DFT results

RPBE run on Sc at the Σ13 (431)[-111] STGB in bcc Mo, solute concentration at the boundary of 1 atom/1.01 nm² (remark: only its sign in r2SCAN was checked against measurements) finished: solute-induced change in the work of separation per solute atom in the Rice-Wang model, lowest-energy site on either fracture surface (negative = embrittling) = -0.47 eV
r²SCAN run on As substituting for Si at the metastable form of the coincidence interface of C54 TiSi2(001) with N-terminated wurtzite AlN(000-1), one solute atom per 0.79 nm², matched at 4:9 surface cells, rotated by 0.1°, AlN strained by 2.5% and 1.9%, with a the shortest axis and c the longest (remark: this method missed its lab check; an idealized interface, with no sites tried inside the AlN; the clean interface may be only metastable; a lower, rearranged form isn't counted; may depend strongly on the coverage; the conductor would break within itself first; the fracture surfaces are metastable) finished: change in Griffith work of interfacial separation per solute atom (Rice-Wang, negative if embrittling), solute on the TiSi2 fracture surface = -0.69 eV, ΔW_sep (solute on the TiSi2 fracture surface) = -0.14 J/m²
r²SCAN run on Pt at the Ru(0001)/β-Si3N4(0001) coincidence interface, A = 1.58 nm² per solute, coincidence lattice of 25:3 surface meshes, azimuthal rotation 30°, Si3N4 strained by 2.6% and 2.6% (remark: this method missed its lab check; an idealized interface, with no sites tried inside the Si3N4; the fracture surfaces are metastable) finished: Rice-Wang change in work of separation per solute atom, solute on the Ru fracture surface (negative if embrittling) = -0.01 eV, ΔW_sep (solute on the Ru fracture surface) = 0.00 J/m²
r²SCAN run on In impurity at a Σ19 [1-10](331) symmetric tilt GB in fcc Cu, solute concentration at the boundary of 1 atom/1.11 nm² (remark: only its sign was checked against measurements) finished: solute-induced change in the work of separation per solute atom in the Rice-Wang model, lowest-energy site on either fracture surface (negative = embrittling) = -0.84 eV, W_sep(segregated) − W_sep(clean), solute at the lowest-energy site on either fracture surface = -0.12 J/m²
r²SCAN run on Au at the coincidence interface of Mo(001) with TiN(001), one solute atom per 0.79 nm², matched at 8:9 surface cells, rotated by 45°, TiN strained by -0.7% and -0.7% (remark: this method missed its lab check; an idealized interface, with no sites tried inside the TiN) finished: Rice-Wang change in work of separation per solute atom, solute on the Mo fracture surface (negative if embrittling) = 0.31 eV, ΔW_sep (solute on the Mo fracture surface) = 0.06 J/m²
RPBE run on interstitial H at the coincidence interface of tetragonal MoSi2(110) with Ti(0001), one solute atom per 0.71 nm², matched at 4:9 surface cells, rotated by 0.1°, Ti strained by 2.8% and 2.5% (remark: the same calculation in r2SCAN missed its lab check; an idealized interface, with no sites tried inside the Ti; the conductor would break within itself first) finished: change in Griffith work of interfacial separation per solute atom (Rice-Wang, negative if embrittling), solute on the MoSi2 fracture surface = 0.38 eV
RPBE run on F interstitial at the coincidence-site interface between θ-CuAl2(001) (Al-terminated) and WC-type TaN(0001) (N-terminated), A = 1.08 nm² per solute, coincidence lattice of 3:15 surface meshes, azimuthal rotation 15°, TaN strained by 0.1% and -3.7% (remark: the same calculation in r2SCAN missed its lab check; an idealized interface, with no sites tried inside the TaN; it's nearly two separate defects in one place; the fracture surfaces are metastable; the conductor would break within itself first) finished: change in Griffith work of interfacial separation per solute atom (Rice-Wang, negative if embrittling), solute on the TaN fracture surface = -1.72 eV
r²SCAN run on Ag substituting for Al at the Σ5 (310)[001] symmetric tilt grain boundary in CsCl-type RhAl, one solute atom per 0.84 nm² (remark: not checked against measurements) finished: solute-induced change in the work of separation per solute atom in the Rice-Wang model, lowest-energy site on either fracture surface (negative = embrittling) = -0.30 eV, W_sep(segregated) − W_sep(clean), solute at the lowest-energy site on either fracture surface = -0.06 J/m², free-surface segregation energy ΔE_seg^FS in RhAl, relative to the solute on a substitutional bulk site, for the most stable site on either fracture surface (negative = segregation favored) = -0.91 eV
PBEsol run on silver segregated at the Mo(110)∥N-terminated wz-AlN(000-1) coincidence interface, A = 0.84 nm² per solute, coincidence lattice of 6:5 surface meshes, azimuthal rotation 19.5°, AlN strained by 1.4% and -0.6% (remark: the same calculation in r2SCAN missed its lab check; an idealized interface, with no sites tried inside the AlN; includes a transfer of charge that parted faces wouldn't have) finished: change in Griffith work of interfacial separation per solute atom (Rice-Wang, negative if embrittling), solute on the AlN fracture surface = -0.98 eV
RPBE run on Ag-for-Ti substitution at the (113) twin interface in TiSi2 with the C54 structure, 1 solute atom per 0.72 nm², axes chosen with a < b < c (remark: not checked against measurements; may depend strongly on the coverage; the fracture surfaces are metastable) finished: effect of solute on work of separation, per solute atom, Rice-Wang (positive = cohesion-enhancing, negative = embrittling), without solute rearrangement to other surface sites = -0.51 eV
r²SCAN run on hcp-Ru STGB (11-23)[1-100] with Zr solute, solute concentration at the boundary of 1 atom/0.83 nm² (remark: only its sign was checked against measurements; the host has moments that may be an artifact) finished: solute-induced change in the work of separation per solute atom in the Rice-Wang model, lowest-energy site on either fracture surface (negative = embrittling) = -0.24 eV, W_sep(segregated) − W_sep(clean), solute at the lowest-energy site on either fracture surface = -0.05 J/m²
PBEsol run on Zn at the fcc Rh Σ9 (114)[1-10] symmetric tilt GB, solute concentration at the boundary of 1 atom/1.23 nm² (remark: only its sign in r2SCAN was checked against measurements; the fracture surfaces are metastable) finished: effect of solute on work of separation, per solute atom, Rice-Wang (positive = cohesion-enhancing, negative = embrittling), without solute rearrangement to other surface sites = -0.06 eV
r²SCAN run on W substituting for Al at the coincidence interface of NiAl(110) with Ru(0001), one solute atom per 0.93 nm², matched at 8:15 surface cells, rotated by 30°, Ru strained by -0.2% and -2.2% (remark: this method missed its lab check; an idealized interface, with no sites tried inside the Ru; the conductor would break within itself first) finished: change in Griffith work of interfacial separation per solute atom (Rice-Wang, negative if embrittling), solute on the NiAl fracture surface = 0.37 eV, ΔW_sep (solute on the NiAl fracture surface) = 0.06 J/m²
RPBE run on Sn at the Σ3 symmetric tilt boundary with (112) boundary plane and [1-10] tilt axis in fcc Ir, solute concentration at the boundary of 1 atom/0.72 nm² (remark: only its sign in r2SCAN was checked against measurements) finished: solute-induced change in the work of separation per solute atom in the Rice-Wang model, lowest-energy site on either fracture surface (negative = embrittling) = -2.25 eV
RPBE run on Cu_Al at the RuAl(110)//Ti(0001) CSL interface, areal solute density 1/1.26 nm⁻², commensurate 10:18 surface cells, θ = 5.3°, ε(Ti) = -2.2%, -4.2% (remark: the same calculation in r2SCAN missed its lab check; an idealized interface, with no sites tried inside the Ti; a lower structure may exist; a lower, rearranged form isn't counted; the conductor would break within itself first) finished: change in Griffith work of interfacial separation per solute atom (Rice-Wang, negative if embrittling), solute on the RuAl fracture surface = 0.33 eV
PBEsol run on C substituting for Si at the coincidence interface of B20 CoSi(001) with N-terminated TiN(111), one solute atom per 1.15 nm², matched at 6:15 surface cells, rotated by 0°, TiN strained by 1.5% and -2.4% (remark: the same calculation in r2SCAN missed its lab check; an idealized interface, with no sites tried inside the TiN; the interface was relaxed in a higher electronic state) finished: change in Griffith work of interfacial separation per solute atom (Rice-Wang, negative if embrittling), solute on the TiN fracture surface = 0.16 eV
PBEsol run on interstitial O at the Σ5 (310)[001] symmetric tilt grain boundary in fluorite CoSi2, solute concentration at the boundary of 1 atom/0.89 nm² (remark: not checked against measurements; on the faces it's nearly two separate defects; the fracture surfaces are metastable) finished: solute-induced change in the work of separation per solute atom in the Rice-Wang model, lowest-energy site on either fracture surface (negative = embrittling) = -2.00 eV
r²SCAN run on chlorine at the [1-10] tilt Σ3 (112) symmetric coincidence-site-lattice grain boundary in BCC W, solute concentration at the boundary of 1 atom/0.74 nm² (remark: only its sign was checked against measurements) finished: effect of solute on work of separation, per solute atom, Rice-Wang (positive = cohesion-enhancing, negative = embrittling), without solute rearrangement to other surface sites = -5.89 eV, change in work of separation per unit area (solute left in its as-cleaved position) = -1.28 J/m²
PBEsol run on interfacial Pd in the Mo(110)/SiO2(0001) coincidence interface (crystalline SiO2, α-quartz structure, O-terminated), A = 1.19 nm² per solute, coincidence lattice of 17:6 surface meshes, azimuthal rotation 4.7°, SiO2 strained by -0.9% and -4.3% (remark: the same calculation in r2SCAN missed its lab check; an idealized interface, with no sites tried inside the SiO2; the partner has distorted; the conductor would break within itself first; the fracture surfaces are metastable; the bare oxygen-rich face may have a lower form) finished: Rice-Wang change in work of separation per solute atom, solute on the Mo fracture surface (negative if embrittling) = -1.05 eV
r²SCAN run on P on the Al site at the coincidence interface between Al3Sc(111) and N-terminated TaN(0001) in the WC structure, A = 0.87 nm² per solute, coincidence lattice of 1:4 surface meshes, azimuthal rotation 0°, TaN strained by -1.6% and -1.6% (remark: this method missed its lab check; an idealized interface, with no sites tried inside the TaN; the conductor would break within itself first; the fracture surfaces are metastable) finished: change in Griffith work of interfacial separation per solute atom (Rice-Wang, negative if embrittling), solute on the Al3Sc fracture surface = -1.01 eV, ΔW_sep (solute on the Al3Sc fracture surface) = -0.19 J/m²
r²SCAN run on Fe at the Cu(111)/bcc Ta(110) coincidence interface, areal solute density 1/0.78 nm⁻², commensurate 14:10 surface cells, θ = 10.2°, ε(Ta) = 3.1%, -2.7% (remark: this method missed its lab check; an idealized interface, with no sites tried inside the Ta; the conductor would break within itself first) finished: Rice-Wang change in work of separation per solute atom, solute on the Ta fracture surface (negative if embrittling) = 0.18 eV, ΔW_sep (solute on the Ta fracture surface) = 0.04 J/m²
r²SCAN run on interstitial B at the coincidence interface of Al-terminated θ-CuAl2(001) with Ti(0001), areal solute density 1/1.08 nm⁻², commensurate 3:15 surface cells, θ = 15°, ε(Ti) = 0.1%, -3.6% (remark: this method missed its lab check; an idealized interface, with no sites tried inside the Ti; the partner has distorted; may depend strongly on the coverage; the host has moments that may be an artifact; the interface was relaxed in a higher electronic state; a lower, rearranged form isn't counted; the conductor would break within itself first; the fracture surfaces are metastable) finished: Rice-Wang change in work of separation per solute atom, solute on the Ti fracture surface (negative if embrittling) = 0.20 eV, ΔW_sep (solute on the Ti fracture surface) = 0.03 J/m²
PBEsol run on Zn substituting on the Cu site at the (211) twin interface in the θ phase CuAl2, solute concentration at the boundary of 1 atom/0.74 nm² (remark: not checked against measurements) finished: solute-induced change in the work of separation per solute atom in the Rice-Wang model, lowest-energy site on either fracture surface (negative = embrittling) = -0.29 eV
r²SCAN run on Pt segregant at the Ti-terminated Ru(0001)/TiN(111) coincidence interface, A = 1.01 nm² per solute, coincidence lattice of 16:13 surface meshes, azimuthal rotation 13.9°, TiN strained by 0.3% and 0.3% (remark: this method missed its lab check; an idealized interface, with no sites tried inside the TiN; the conductor would break within itself first) finished: Rice-Wang change in work of separation per solute atom, solute on the Ru fracture surface (negative if embrittling) = 0.01 eV, ΔW_sep (solute on the Ru fracture surface) = 0.00 J/m²
RPBE run on W-site P at the commensurate tetragonal WSi2(110)/TiN(111) heterointerface, N-terminated on the TiN side, A = 0.71 nm² per solute, coincidence lattice of 4:9 surface meshes, azimuthal rotation 0.2°, TiN strained by 1.2% and 0.4% (remark: the same calculation in r2SCAN missed its lab check; an idealized interface, with no sites tried inside the TiN; may depend strongly on the coverage; the fracture surfaces are metastable) finished: change in Griffith work of interfacial separation per solute atom (Rice-Wang, negative if embrittling), solute on the WSi2 fracture surface = -3.29 eV
RPBE run on In at the coincidence-site interface formed by Mo(110) and 3C-SiC(111) with Si termination, A = 0.84 nm² per solute, coincidence lattice of 6:5 surface meshes, azimuthal rotation 19.5°, SiC strained by 2.3% and 0.2% (remark: the same calculation in r2SCAN missed its lab check; an idealized interface, with no sites tried inside the SiC; includes a transfer of charge that parted faces wouldn't have) finished: change in Griffith work of interfacial separation per solute atom (Rice-Wang, negative if embrittling), solute on the SiC fracture surface = -2.49 eV
RPBE run on Ga at the Σ3 (112)[1-10] symmetric tilt grain boundary in fcc Al, one solute atom per 0.78 nm² (remark: only its sign in r2SCAN was checked against measurements) finished: solute-induced change in the work of separation per solute atom in the Rice-Wang model, lowest-energy site on either fracture surface (negative = embrittling) = -0.33 eV
r²SCAN run on Mg substituting for W at the (114)[1-10] symmetric tilt grain boundary in C11b WSi2, one solute atom per 0.82 nm² (remark: not checked against measurements) finished: solute-induced change in the work of separation per solute atom in the Rice-Wang model, lowest-energy site on either fracture surface (negative = embrittling) = -1.98 eV, W_sep(segregated) − W_sep(clean), solute at the lowest-energy site on either fracture surface = -0.39 J/m², free-surface segregation energy ΔE_seg^FS in WSi2, relative to the solute on a substitutional bulk site, for the most stable site on either fracture surface (negative = segregation favored) = -3.39 eV
rev-vdW-DF2 run on interstitial F at the coincidence interface of tetragonal MoSi2(110) with two sheets of graphene, one solute per 0.71 nm² of interface, 4:13 surface-cell match, rotation angle 13.9°, graphene under 2.1% and 1.8% in-plane strain (remark: the same calculation in r2SCAN missed its lab check; an idealized interface, with no sites tried inside the graphene) finished: strengthening/embrittling energy per solute atom in the Rice-Wang model (solute on the cleaved graphene face, embrittling when negative) = 2.27 eV
RPBE+D4 run on substitutional Mo on the Co site at the coincidence-site-lattice interface between Si-terminated CoSi2(111) and bilayer graphene, one solute per 1.10 nm² of interface, 3:7 surface-cell match, rotation angle 10.9°, graphene under 0.1% and 0.1% in-plane strain (remark: the same calculation in r2SCAN missed its lab check; an idealized interface, with no sites tried inside the graphene; a lower, rearranged form isn't counted) finished: change in Griffith work of interfacial separation per solute atom (Rice-Wang, negative if embrittling), solute on the CoSi2 fracture surface = 0.06 eV
RPBE run on θ-CuAl2(001) (Al-terminated)/α-quartz SiO2(0001) (O-terminated) CSL interface with Ru in place of Al, A = 1.08 nm² per solute, coincidence lattice of 3:5 surface meshes, azimuthal rotation 15°, SiO2 strained by 3.5% and -0.4% (remark: the same calculation in r2SCAN missed its lab check; an idealized interface, with no sites tried inside the SiO2; the partner has distorted; a lower, rearranged form isn't counted; may depend strongly on the coverage; the conductor would break within itself first; the fracture surfaces are metastable; the bare oxygen-rich face may have a lower form) finished: change in Griffith work of interfacial separation per solute atom (Rice-Wang, negative if embrittling), solute on the CuAl2 fracture surface = 0.38 eV
RPBE run on W substituting for Ni at the Σ5 (310)[001] symmetric tilt grain boundary in fluorite NiSi2, one solute atom per 0.92 nm² (remark: not checked against measurements; may depend strongly on the coverage; the fracture surfaces are metastable; the cut leaves faces that lie above the crystal's plain ones) finished: effect of solute on work of separation, per solute atom, Rice-Wang (positive = cohesion-enhancing, negative = embrittling), without solute rearrangement to other surface sites = 0.53 eV